First-principles data

- CsLi2As [R-3m]: PBEsol bulk modulus 20 GPa
- ScAg2Zn [Fm-3m]: PBEsol elastic constant C44 46.56 GPa, Drude plasma energy (mean over directions) 5.368 eV, resistivity times mean free path, ρλ (mean over directions) 10.06 10⁻¹⁶ Ω m², Poisson's ratio (Hill average) 0.392
- Pb2Zn2SSe3 [#160]: LDA formation energy -0.47 eV/atom
- Pt2B [#123]: MS-B86bl density of states within about 0.4 eV of the Fermi level 0.269 states/eV per atom
- Ga2Al4P5As [#156]: SevenNet-0 (machine-learned potential) (remark: without LO-TO splitting) highest zone-center phonon 406 cm-1
- InGaS2Se [#36]: SevenNet-0+D3(BJ) (machine-learned potential) shear modulus (Hill average) 15.64 GPa, Young's modulus (Hill average) 40.44 GPa, Poisson's ratio (Hill average) 0.293
- Cd2Hg2S3Te [#6]: PET-MAD-S 1.6 (machine-learned potential) shear modulus (Hill average) 12.98 GPa, Young's modulus (Hill average) 35.93 GPa, highest zone-centre vibration of the computed cell 274.3 cm⁻¹, Poisson's ratio (Hill average) 0.384, longitudinal speed of sound in a polycrystal 3.297 km/s, transverse speed of sound in a polycrystal 1.433 km/s
- In5AlN3As3 [#156]: HSE06 formation energy 0.03 eV/atom
- La2Bi [I4/mmm]: rMS-RPBEl formation energy -0.81 eV/atom
- NbTiB4 [#191]: r2SCAN resistivity times mean free path, ρλ (along c) 8.900 10⁻¹⁶ Ω m²
- LiScSeTe [#160]: PBEsol electron effective mass 0.46 m_e
- SrZnC2O6 [#148]: MACE-MPA-0 (machine-learned potential) (remark: without LO-TO splitting) highest zone-center phonon 1359 cm-1
- AcSBr [#129], +2.4% axial strain in the [001] direction: vdW-DF2 calculated band gap 3.06 eV
- ZrPdAuSn [F-43m], on the lattice of ZrPdCuSn: WC (remark: doubtful) mean Fermi velocity 6.513 10⁵ m/s
- LaAgOSe [#129], +2% axial strain in the [001] direction: r²SCAN+D3(BJ)-ATM energy relative to the unstrained cell 1.544 meV/atom, uniaxial stress, positive in tension 1.264 GPa
- Mg3AgCu2 [#164]: PET-OMat-S (machine-learned potential) shear modulus (Hill average) 31.74 GPa, Young's modulus (Hill average) 82.00 GPa, elastic constant C11 123.0 GPa, elastic constant C12 43.41 GPa, elastic constant C13 30.18 GPa, elastic constant C33 136.8 GPa